DFT results

formula & symmetry & case & functional & remark & result \\
\hline
amorphous InGaZnO_x (In/Ga/Zn molar ratio 2/1/3) & - & Zn atom (bonded to 4 O at 1.90 to 1.99 Å), defect-free, quenched sample 7 & LAK on r²SCAN geometries & such values missed their lab check; a learned potential made the glass & quadrupole coupling C_Q of ⁶⁷Zn 18.6 MHz \\
(10-10)-oriented β-Si3N4 with 4.5 NH2 and 4.5 NH surface species per nm² & - & band of the umbrella of CH3 bonded to N (6 modes per cell) at the reacting site after the step N-H* + Hf(NMe2)4 → N-Hf(NMe2)3* + HNMe2, 1.3 nm² cell & GGA-PBEsol & such values missed their lab check in r2SCAN+rVV10; the product may have lower forms & harmonic wavenumber (intensity-weighted mean) 1365 cm-1 \\
amorphous Ga-Zn mixed oxide with a molar Ga-to-Zn ratio of 1:5 & - & O atom (bonded to 4 Zn; 2.77 Å from the defect) at an O vacancy (charge 0; the missing O was bonded to 4 Zn; nearest metals Zn at 1.6 Å, Zn at 1.7 Å, Zn at 1.9 Å, Zn at 2.4 Å and Zn at 3.1 Å) & LAK on r²SCAN geometries & such values missed their lab check; a learned potential made the glass & quadrupole coupling C_Q of ¹⁷O -2.62 MHz \\
amorphous In2O3 & - & one He atom & r²SCAN on r²SCAN+rVV10 geometries & not checked against measurements; a learned potential made the glass & solution energy at the lowest site (from the free gas, negative if bound, median over 5 cells) 0.51 eV \\
gas-phase ion-pair formation e⁻ + Si(NMe2)2 → Si(NMe2)⁻ + NMe2⁺ (rearranged) + e⁻ & - & - & r²SCAN-D4//ωB97X-D3(BJ) & not checked against measurements; a ground state's spin is unsure & thermochemical threshold energy at 0 K 8.96 eV \\
clean Cu(111) surface after addition of 6.1 F/nm² & - & recoil ejection of Cu from the surface, kick along the outward normal to the Cu atom, which has 9 Cu-Cu and 1 Cu-F bonds to the surface and lies 1.44 Å below the highest atom, 0.66 nm² cell at 0 K, one trajectory after a recoil of 5.739 eV & r²SCAN molecular dynamics & may be off, as the trajectory didn't conserve energy well & rise of the Cu (at 14.01 fs) 0.57 Å; rise of the Cu (at 25.89 fs) 1.01 Å; rise of the Cu (at 41.42 fs) 1.54 Å; rise of the Cu (at 58.59 fs) 2.07 Å; rise of the Cu (at 74.61 fs) 2.50 Å; rise of the Cu (at 97.49 fs) 3.04 Å \\
amorphous In-Ga-Zn oxide (In:Ga:Zn = 3:1:1) & - & Zn atom (bonded to 4 O; 3.88 Å from the defect) at an O vacancy (charge 0; the missing O was bonded to 2 In and 1 Ga; nearest metals In at 1.6 Å, Ga at 1.7 Å, In at 2.2 Å, In at 3.1 Å and Zn at 3.5 Å) & r²SCAN & not checked against measurements; a learned potential made the glass; with the core hole its sign may differ & initial-state Zn 1s binding-energy shift (relative to its element's mean in the defect-free film) -0.37 eV; initial-state Zn 1s binding-energy shift (relative to the same atom without the defect) -0.05 eV \\
the gas-phase dissociative ionization e⁻ + YH(tBu)2 → YH(tBu)⁺ + tBu + 2 e⁻ & - & - & r²SCAN-D4//ωB97X-D3(BJ) & not checked against measurements & thermochemical threshold energy at 0 K 7.65 eV \\
interstitial molecular N2 in amorphous gallium zinc oxide (Ga:Zn = 5:1) & - & mean over sites beside voids, Fermi level at the conduction band minimum, against N2 gas & HISS & a learned potential made the glass; not checked against measurements; without dispersion & formation energy (charge 0) 1.23 eV \\
a free-standing (101) film of 6 cation layers cut from tetragonal (P42/nmc) Hf0.5Zr0.5O2 & - & indexed on a 3.6 × 3.6 × 5.2 Å cell, Hf and Zr in alternate planes, with 2 H2O taken up on each face, doped with 2 Gd for Hf and 1 O vacancy per 45 Å² cell, dopants in the outermost cation layer at the face with the higher vacuum level before doping & one-shot HSE06 on r²SCAN+rVV10 orbitals and geometries & the same calculation in r2SCAN+rVV10 missed its lab check & segregation energy from the film's middle (negative if favorable) -0.322 eV per Gd \\
amorphous In-Ga mixed oxide with a molar In-to-Ga ratio of 1:5 & - & Ga atom (bonded to 4 O; 2.88 Å from the defect) at an O vacancy holding two H (charge +2; as one H on metal and a hydroxyl; the missing O was bonded to 3 Ga; nearest metals Ga at 1.9 Å, Ga at 2.2 Å, Ga at 2.3 Å, In at 3.5 Å and Ga at 3.7 Å) & HSE06 on r²SCAN geometries & such values missed their lab check; a learned potential made the glass & quadrupole coupling C_Q of ⁷¹Ga -16.0 MHz \\
bond scission in SiCl2F2* yielding SiCl2F* + F* on Si-terminated HfSi(210) (axes chosen so that b < c < a) & - & - & harmonic transition-state theory on RPBE//rev-vdW-DF2 & DFT didn't follow the whole path; the reactant is unbound in this method, so this means little & log10 of the forward rate constant in s⁻¹ (200 °C) 7.6; log10 of the forward rate constant in s⁻¹ (300 °C) 8.4; log10 of the forward rate constant in s⁻¹ (400 °C) 9.0 \\
aqueous-phase reaction in which the HO2⁻ anion oxidizes the Si-H bond of a Si(SiH3)3-H cluster used to model silicon & - & 1 further explicit water, etchant at 1 mol/L, multistep oxidation & ωB97M-V/SMD//B3LYP-D4 & this method missed its lab check; with so few waters the separated reactants lie too high, so the etchant seems too reactive & Gibbs energy of the reactant complex relative to the separated reactants (25 °C) 27.7 kJ/mol; Gibbs energy of the intermediate relative to the separated reactants (adduct, 25 °C) 11.6 kJ/mol; Gibbs energy of the product complex relative to the separated reactants (25 °C) -406.9 kJ/mol \\
alpha-Al2O3 & R-3c & Ag on Al's site, charge +1, spin 1/2, about C1 symmetry, nucleus: O with 3 Al at 1.91 to 2.06 Å and 1 Ag at 2.00 Å, 2.0 Å from the atom with the most spin & HSE & - & isotropic ¹⁷O hyperfine coupling a -12.6 MHz; axial ¹⁷O hyperfine coupling b (A∥ = a + 2b) -7.00 MHz; quadrupole coupling eQVzz/h of ¹⁷O -6.99 MHz; field-gradient asymmetry η 0.49; net spin on the atom (in its Voronoi cell) 0.035 electrons; net s spin on the atom (in its PAW sphere) 0.002 electrons \\
first transition state in the aqueous cleavage of the Si-O bond of Si(OH)3-OB(OH)3⁻ (a cluster model of borosilicate glass) by HF with H3PO4 & - & 3 further explicit waters, etchant at 1 mol/L, its parts already together, associative path; at this point: Si-F forms & ωB97M-V/SMD//B3LYP-D4 & - & Si-O Wiberg bond order (bond to the leaving group) 0.75; intrinsic atomic orbital charge on the central Si 1.90 e; intrinsic atomic orbital charge on the leaving O -0.89 e; Si-F Wiberg bond order (forming bond) 0.23 \\
(101)-oriented alpha-cristobalite SiO2 with 4.9 Q3 Si-OH surface sites per nm² & - & band of the antisymmetric N-C stretch of CH3 bonded to N (mixed with the rock of CH3 bonded to N; the lower in wavenumber of 2 such; one mode per cell) at the reacting site before the step O-Hf(C5H5)(NMe2)2* → O-HfH(C5H5)(NMe2)* + MeN=CH2 (earlier: HfCp(NMe2)3 binds at O-H and loses NMe2 as HNMe2), 1.6 nm² cell & GGA-PBEsol & not checked against measurements; rough, from few k-points & infrared intensity (per cell, summed over both in-plane directions) 21 km/mol \\